At the r2SCAN level, La5GaGe2 [I4/mcm, No. 140] shows a per-atom electron population of the occupied La(5d) states of 2.1, a barycentre of the filled part of the La 5d band referenced to the Fermi energy of -1.47 eV, a per-atom electron population of the occupied La(4f) states of 0.1, a barycentre of the filled part of the La 4f band referenced to the Fermi energy of -1.08 eV, a per-atom electron population of the occupied Ga(4s) states of 1.2 and a barycentre of the filled part of the Ga 4s band referenced to the Fermi energy of -5.73 eV.
At the r²SCAN + spin-orbit coupling level, YFe [P63/mmc] shows an anisotropy constant K of -0.19 MJ/m³ and an anisotropy energy E_ani of -0.056 meV per magnetic atom.
At the r²SCAN+U+rVV10 shifted to the HSE06 gap level, RbAg2CrCl8 [P-1, No. 2] shows an α_direct at λ = 589 nm of 7.9 per μm.
At the r2SCAN level, Hg2AsP2Cl [C2/c] shows a principal component of the electric field gradient at the mercury site of -53.9 ×10²¹ V/m², a (Vxx − Vyy)/Vzz at the Hg site of 0.21, a Hg quadrupolar coupling constant CQ (absolute value) of 505 MHz and a highest-frequency Hg NQR line of 254 MHz.